{"formula": "Pu2LaN4", "sg": "Cmc21", "xc": "r²SCAN", "Pu 5f electron count per atom (filled states)": 5.0, "occupied Pu 5f band centre relative to the VBM [eV]": -1.29, "N 2p electron count per atom (filled states)": 3.7, "occupied N 2p band centre relative to the VBM [eV]": -2.57}
{"formula": "Al4Ga7Zn", "sg": "P-1", "xc": "r²SCAN", "Zn 3d electron count per atom (filled states)": 9.9, "normalized first moment of the occupied Zn 3d projected density of states about E_F [eV]": -7.88, "Ga 4s electron count per atom (filled states)": 1.2, "normalized first moment of the occupied Ga 4s projected density of states about E_F [eV]": -5.54, "Ga 4p electron count per atom (filled states)": 2.0, "normalized first moment of the occupied Ga 4p projected density of states about E_F [eV]": -4.56}
{"formula": "YRuIn4", "sg": "Pmma", "xc": "r²SCAN", "Y 4d electron count per atom (filled states)": 2.0, "normalized first moment of the occupied Y 4d projected density of states about E_F [eV]": -2.16, "Ru 4d electron count per atom (filled states)": 7.6, "normalized first moment of the occupied Ru 4d projected density of states about E_F [eV]": -1.90, "In 5s electron count per atom (filled states)": 1.0, "normalized first moment of the occupied In 5s projected density of states about E_F [eV]": -5.84}
{"formula": "Al3La4Si", "sg": "Pmm2", "xc": "r²SCAN", "La 5d electron count per atom (filled states)": 2.1, "normalized first moment of the occupied La 5d projected density of states about E_F [eV]": -1.35, "La 4f electron count per atom (filled states)": 0.1, "normalized first moment of the occupied La 4f projected density of states about E_F [eV]": -1.06, "Al 3p electron count per atom (filled states)": 2.2, "normalized first moment of the occupied Al 3p projected density of states about E_F [eV]": -1.54}
{"formula": "InMgCs2Sb2", "sg": "Ibam", "xc": "r²SCAN+rVV10", "Cs 5p electron count per atom (filled states)": 5.9, "normalized first moment of the occupied Cs 5p projected density of states about E_F [eV]": -10.57, "In 5s electron count per atom (filled states)": 1.5, "normalized first moment of the occupied In 5s projected density of states about E_F [eV]": -4.99, "In 5p electron count per atom (filled states)": 1.8, "Sb 5s electron count per atom (filled states)": 1.7}
{"formula": "LaIn4", "sg": "Imma", "xc": "r²SCAN", "In 5p electron count per atom (filled states)": 1.9, "normalized first moment of the occupied In 5p projected density of states about E_F [eV]": -2.99}
{"formula": "C13H12N2O4", "sg": "P21", "xc": "r²SCAN+rVV10", "N 2p electron count per atom (filled states)": 3.8, "occupied N 2p band centre relative to the VBM [eV]": -3.86}
{"formula": "Zn5Au3La2", "sg": "Ibam", "xc": "r²SCAN", "Zn 3d electron count per atom (filled states)": 10, "normalized first moment of the occupied Zn 3d projected density of states about E_F [eV]": -7.46}
{"formula": "ZnGeO3", "sg": "Pmma", "xc": "r²SCAN", "O 2p electron count per atom (filled states)": 5.1, "occupied O 2p band centre relative to the VBM [eV]": -3.66}
{"formula": "BiSr6As2I3", "sg": "C2/m", "xc": "r²SCAN+rVV10", "As 4p electron count per atom (filled states)": 5.0, "occupied As 4p band centre relative to the VBM [eV]": -0.82, "I 5p electron count per atom (filled states)": 5.7, "occupied I 5p band centre relative to the VBM [eV]": -3.92}
{"formula": "BiSn2In", "sg": "I4/mmm", "xc": "r²SCAN+rVV10", "In 5s electron count per atom (filled states)": 1.3, "normalized first moment of the occupied In 5s projected density of states about E_F [eV]": -5.17, "In 5p electron count per atom (filled states)": 1.9, "normalized first moment of the occupied In 5p projected density of states about E_F [eV]": -3.42, "Sn 5s electron count per atom (filled states)": 1.5, "normalized first moment of the occupied Sn 5s projected density of states about E_F [eV]": -6.89}
{"formula": "Pt9IrMg2", "sg": "P4/mmm", "xc": "r²SCAN", "Ir 5d electron count per atom (filled states)": 7.9, "normalized first moment of the occupied Ir 5d projected density of states about E_F [eV]": -3.18, "Pt 5d electron count per atom (filled states)": 9.0, "normalized first moment of the occupied Pt 5d projected density of states about E_F [eV]": -3.49}
{"formula": "SnGaMgSc", "sg": "Pmmm", "xc": "r²SCAN", "Sn 5s electron count per atom (filled states)": 1.4, "normalized first moment of the occupied Sn 5s projected density of states about E_F [eV]": -7.87, "Sn 5p electron count per atom (filled states)": 3.2, "normalized first moment of the occupied Sn 5p projected density of states about E_F [eV]": -3.25}
{"formula": "MnBaTlCl5", "sg": "C2/c", "xc": "r²SCAN+U+rVV10", "Tl 6s electron count per atom (filled states)": 2.0, "occupied Tl 6s band centre relative to the VBM [eV]": -2.89, "Tl 6p electron count per atom (filled states)": 0.7, "Ba 5p electron count per atom (filled states)": 6.0, "occupied Ba 5p band centre relative to the VBM [eV]": -10.94, "Mn 3d electron count per atom (filled states)": 5.2}
{"formula": "UTl3Cl7", "sg": "P1", "xc": "r²SCAN+U", "Tl 6s electron count per atom (filled states)": 1.9, "occupied Tl 6s band centre relative to the VBM [eV]": -3.39, "Tl 6p electron count per atom (filled states)": 0.7, "U 6d electron count per atom (filled states)": 2.1, "U 5f electron count per atom (filled states)": 2.7, "occupied U 5f band centre relative to the VBM [eV]": -0.78}
{"formula": "Yb2AmNbO6", "sg": "Pc", "xc": "r²SCAN", "Am 5f electron count per atom (filled states)": 6.7, "normalized first moment of the occupied Am 5f projected density of states about E_F [eV]": -0.35, "Nb 4d electron count per atom (filled states)": 2.6, "normalized first moment of the occupied Nb 4d projected density of states about E_F [eV]": -6.55, "O 2p electron count per atom (filled states)": 4.9, "normalized first moment of the occupied O 2p projected density of states about E_F [eV]": -5.26}
{"formula": "RhYO3", "sg": "Pnma", "xc": "r²SCAN", "Y 4d electron count per atom (filled states)": 1.2, "occupied Y 4d band centre relative to the VBM [eV]": -4.51, "Rh 4d electron count per atom (filled states)": 7.3, "occupied Rh 4d band centre relative to the VBM [eV]": -2.71, "O 2p electron count per atom (filled states)": 4.9, "occupied O 2p band centre relative to the VBM [eV]": -4.11}
{"formula": "Au5Ge2Bi2", "sg": "C2/m", "xc": "r²SCAN", "Au 5d electron count per atom (filled states)": 9.6, "normalized first moment of the occupied Au 5d projected density of states about E_F [eV]": -4.93, "Ge 4s electron count per atom (filled states)": 1.7, "normalized first moment of the occupied Ge 4s projected density of states about E_F [eV]": -8.57, "Ge 4p electron count per atom (filled states)": 2.9, "normalized first moment of the occupied Ge 4p projected density of states about E_F [eV]": -3.85}
{"formula": "ZnCu5Ge", "sg": "Cmmm", "xc": "r²SCAN", "Ge 4p electron count per atom (filled states)": 3.5, "normalized first moment of the occupied Ge 4p projected density of states about E_F [eV]": -3.90}
{"formula": "La2RhAgZn", "sg": "P21/m", "xc": "r²SCAN", "La 5d electron count per atom (filled states)": 2.2, "normalized first moment of the occupied La 5d projected density of states about E_F [eV]": -2.07, "La 4f electron count per atom (filled states)": 0.2, "normalized first moment of the occupied La 4f projected density of states about E_F [eV]": -1.92, "Rh 4d electron count per atom (filled states)": 8.3, "normalized first moment of the occupied Rh 4d projected density of states about E_F [eV]": -2.68}
{"formula": "GaRuFeHf", "sg": "I-4m2", "xc": "r²SCAN", "Hf 5d electron count per atom (filled states)": 3.1, "normalized first moment of the occupied Hf 5d projected density of states about E_F [eV]": -2.78, "Fe 3d electron count per atom (filled states)": 6.8, "normalized first moment of the occupied Fe 3d projected density of states about E_F [eV]": -2.17, "Ru 4d electron count per atom (filled states)": 7.4, "normalized first moment of the occupied Ru 4d projected density of states about E_F [eV]": -2.51}
{"formula": "Ru4Ba2Ge3As", "sg": "Amm2", "xc": "r²SCAN", "Ge 4p electron count per atom (filled states)": 2.9, "normalized first moment of the occupied Ge 4p projected density of states about E_F [eV]": -2.99, "As 4s electron count per atom (filled states)": 1.6, "normalized first moment of the occupied As 4s projected density of states about E_F [eV]": -11.57, "As 4p electron count per atom (filled states)": 3.6, "normalized first moment of the occupied As 4p projected density of states about E_F [eV]": -3.93}
{"formula": "UO2(NO3)2·6H2O", "sg": "Cmc21", "xc": "r²SCAN+rVV10", "U 5f electron count per atom (filled states)": 2.6, "occupied U 5f band centre relative to the VBM [eV]": -1.24, "O 2p electron count per atom (filled states)": 4.6, "occupied O 2p band centre relative to the VBM [eV]": -2.68}
{"formula": "C13H17BO3", "sg": "P-1", "xc": "r²SCAN+rVV10", "C 2p electron count per atom (filled states)": 2.9, "occupied C 2p band centre relative to the VBM [eV]": -4.36, "H 1s electron count per atom (filled states)": 0.7, "occupied H 1s band centre relative to the VBM [eV]": -4.86, "B 2p electron count per atom (filled states)": 1.3, "occupied B 2p band centre relative to the VBM [eV]": -4.47}
{"formula": "ScHf2Pt3", "sg": "Pmmn", "xc": "r²SCAN", "Sc 3d electron count per atom (filled states)": 1.7, "normalized first moment of the occupied Sc 3d projected density of states about E_F [eV]": -2.77, "Hf 5d electron count per atom (filled states)": 2.9, "normalized first moment of the occupied Hf 5d projected density of states about E_F [eV]": -3.35, "Pt 5d electron count per atom (filled states)": 8.9, "normalized first moment of the occupied Pt 5d projected density of states about E_F [eV]": -4.06}
{"formula": "rhombohedral Ni3Se2", "sg": "R32", "xc": "r²SCAN", "Ni 3d electron count per atom (filled states)": 8.9, "normalized first moment of the occupied Ni 3d projected density of states about E_F [eV]": -1.95, "Se 4p electron count per atom (filled states)": 4.5, "normalized first moment of the occupied Se 4p projected density of states about E_F [eV]": -5.21}
{"formula": "Pt6RhMo", "sg": "C2/m", "xc": "r²SCAN", "Mo 4d electron count per atom (filled states)": 5.0, "normalized first moment of the occupied Mo 4d projected density of states about E_F [eV]": -3.53, "Rh 4d electron count per atom (filled states)": 8.3, "normalized first moment of the occupied Rh 4d projected density of states about E_F [eV]": -2.50, "Pt 5d electron count per atom (filled states)": 8.9, "normalized first moment of the occupied Pt 5d projected density of states about E_F [eV]": -3.81}
{"formula": "InRuScY", "sg": "P4mm", "xc": "r²SCAN", "Y 4d electron count per atom (filled states)": 2.1, "normalized first moment of the occupied Y 4d projected density of states about E_F [eV]": -1.92, "Sc 3d electron count per atom (filled states)": 1.8, "normalized first moment of the occupied Sc 3d projected density of states about E_F [eV]": -1.85, "Ru 4d electron count per atom (filled states)": 7.5, "normalized first moment of the occupied Ru 4d projected density of states about E_F [eV]": -1.93}
{"formula": "UNi2Na2Se4", "sg": "P-1", "xc": "r²SCAN", "Ni 3d electron count per atom (filled states)": 8.8, "normalized first moment of the occupied Ni 3d projected density of states about E_F [eV]": -1.86, "U 6d electron count per atom (filled states)": 2.6, "U 5f electron count per atom (filled states)": 3.0, "normalized first moment of the occupied U 5f projected density of states about E_F [eV]": -0.83, "Se 4p electron count per atom (filled states)": 4.7}
{"formula": "LaMgPt2P2", "sg": "P-3m1", "xc": "r²SCAN", "P 3p electron count per atom (filled states)": 3.9, "normalized first moment of the occupied P 3p projected density of states about E_F [eV]": -4.00}
{"formula": "V4ZnGa3", "sg": "Pmna", "xc": "r²SCAN", "Ga 4p electron count per atom (filled states)": 2.6, "normalized first moment of the occupied Ga 4p projected density of states about E_F [eV]": -3.66}
{"formula": "C10H10CoI", "sg": "Cmcm", "xc": "r²SCAN+rVV10", "Co 3d electron count per atom (filled states)": 7.5, "occupied Co 3d band centre relative to the VBM [eV]": -2.04, "C 2p electron count per atom (filled states)": 3.0, "H 1s electron count per atom (filled states)": 0.7, "occupied H 1s band centre relative to the VBM [eV]": -7.11, "I 5p electron count per atom (filled states)": 5.8}